Calculated properties

monoclinic ScGa3N4 (Cm), hole self-trapping
functional: r2SCAN
remark: no self-trapped carrier was found
self-trapping energy EST: 0.00 eV